DFT results

| compound | symmetry | theory | computed smallest direct gap [eV] |
|---|---|---|---|
| Ga1 H4 In1 Na2 | Amm2, no. 38 | QSGW | 2.367 |